Simulation summary

## Ga2Te3 [Cc]
G₀W₀@r2SCAN results
G0W0 Fermi surface complexity factor for electrons: 2.1
G₀W₀ conduction-band effective mass in the light-mass direction: 0.18 m0
largest principal electron effective mass (G₀W₀): 0.65 m0
assured electron Fermi-surface complexity factor Nv*K* at the G₀W₀ level: 2.1
assured electron density-of-states effective mass (G0W0): 0.50 m0

## As2Te2Se [R-3m]
G₀W₀@r2SCAN results
G0W0 Fermi surface complexity factor for electrons: 1.3
G₀W₀ conduction-band effective mass in the light-mass direction: 0.09 m0
largest principal electron effective mass (G₀W₀): 0.62 m0
assured electron Fermi-surface complexity factor Nv*K* at the G₀W₀ level: 1.3
assured electron density-of-states effective mass (G0W0): 0.14 m0

## Ba3In2O6 [I4/mmm]
G₀W₀@r2SCAN results
G0W0 Fermi surface complexity factor for electrons: 1.1
G₀W₀ conduction-band effective mass in the light-mass direction: 0.28 m0
largest principal electron effective mass (G₀W₀): 0.80 m0
assured electron Fermi-surface complexity factor Nv*K* at the G₀W₀ level: 1.1
assured electron density-of-states effective mass (G0W0): 0.37 m0

## wolframite-type ScTaO4 [P2/c]
G₀W₀@r2SCAN results
G0W0 Fermi surface complexity factor for electrons: 3.1
G₀W₀ conduction-band effective mass in the light-mass direction: 1.95 m0
largest principal electron effective mass (G₀W₀): 2.94 m0
assured electron Fermi-surface complexity factor Nv*K* at the G₀W₀ level: 2
assured electron density-of-states effective mass (G0W0): 2.54 m0

## pseudobrookite-type Sc2TiO5
G₀W₀@r2SCAN results
G0W0 Fermi surface complexity factor for electrons: 3.1
G₀W₀ conduction-band effective mass in the light-mass direction: 2.00 m0
largest principal electron effective mass (G₀W₀): 19.72 m0
assured electron Fermi-surface complexity factor Nv*K* at the G₀W₀ level: 2.7
assured electron density-of-states effective mass (G0W0): 7.22 m0

## Ti3Sn7O20 [Cmmm]
G₀W₀@r2SCAN results
G0W0 Fermi surface complexity factor for electrons: 1
G₀W₀ conduction-band effective mass in the light-mass direction: 1.35 m0
largest principal electron effective mass (G₀W₀): 2.76 m0
assured electron Fermi-surface complexity factor Nv*K* at the G₀W₀ level: 0.9
assured electron density-of-states effective mass (G0W0): 1.46 m0

## Ag2CdSiS4 [Pna21]
G₀W₀@r2SCAN results
G0W0 Fermi surface complexity factor for electrons: 1
G₀W₀ conduction-band effective mass in the light-mass direction: 0.21 m0
largest principal electron effective mass (G₀W₀): 0.23 m0
assured electron Fermi-surface complexity factor Nv*K* at the G₀W₀ level: 1
assured electron density-of-states effective mass (G0W0): 0.22 m0

## beta-Li2TiO3
G₀W₀@r2SCAN results
G0W0 Fermi surface complexity factor for electrons: 2.5
G₀W₀ conduction-band effective mass in the light-mass direction: 1.76 m0
largest principal electron effective mass (G₀W₀): 2.97 m0
assured electron Fermi-surface complexity factor Nv*K* at the G₀W₀ level: 1.3
assured electron density-of-states effective mass (G0W0): 2.92 m0

## Ag2CdSiSe2S2 [C2]
G₀W₀@r2SCAN results
G0W0 Fermi surface complexity factor for electrons: 1
G₀W₀ conduction-band effective mass in the light-mass direction: 0.18 m0
largest principal electron effective mass (G₀W₀): 0.21 m0
assured electron Fermi-surface complexity factor Nv*K* at the G₀W₀ level: 1
assured electron density-of-states effective mass (G0W0): 0.18 m0

## AgMg2AlTe4 [I-42m]
G₀W₀@r2SCAN results
G0W0 Fermi surface complexity factor for electrons: 0.9
G₀W₀ conduction-band effective mass in the light-mass direction: 0.17 m0
largest principal electron effective mass (G₀W₀): 0.17 m0
assured electron Fermi-surface complexity factor Nv*K* at the G₀W₀ level: 0.9
assured electron density-of-states effective mass (G0W0): 0.16 m0

## CdZnGe2P4 [I-4]
G₀W₀@r2SCAN results
G0W0 Fermi surface complexity factor for electrons: 2.5
G₀W₀ conduction-band effective mass in the light-mass direction: 0.25 m0
largest principal electron effective mass (G₀W₀): 0.28 m0
assured electron Fermi-surface complexity factor Nv*K* at the G₀W₀ level: 0.9
assured electron density-of-states effective mass (G0W0): 0.15 m0

## AgZn2BO4 [I-42m]
G₀W₀@r2SCAN results
G0W0 Fermi surface complexity factor for electrons: 1
G₀W₀ conduction-band effective mass in the light-mass direction: 0.29 m0
largest principal electron effective mass (G₀W₀): 0.31 m0
assured electron Fermi-surface complexity factor Nv*K* at the G₀W₀ level: 1
assured electron density-of-states effective mass (G0W0): 0.29 m0

## SiS [Cmc21]
G₀W₀@r2SCAN results
G0W0 Fermi surface complexity factor for electrons: 3
G₀W₀ conduction-band effective mass in the light-mass direction: 0.15 m0
largest principal electron effective mass (G₀W₀): 4.72 m0
assured electron Fermi-surface complexity factor Nv*K* at the G₀W₀ level: 3
assured electron density-of-states effective mass (G0W0): 0.75 m0